DFT results

interstitial O near the interface of amorphous ZrO2 on amorphous Al2O3, 5.3 Å into the amorphous ZrO2 from interface 1, bonded to 3 Zr at charge +2, bonded to 3 Zr at charge -2; DFT-HSE06 (remark: one site in one model; a metastable level; not converged with the cell's size; its depth differs with its charge; this method missed its lab check); -1/-2 CTL referenced to the VBM of amorphous ZrO₂ 1.47 eV; energy from the -1/-2 transition level up to the amorphous ZrO₂ CBM 3.59 eV; -1/-2 CTL referenced to the VBM of amorphous Al₂O₃ 1.50 eV; energy from the -1/-2 transition level up to the amorphous Al₂O₃ CBM 3.94 eV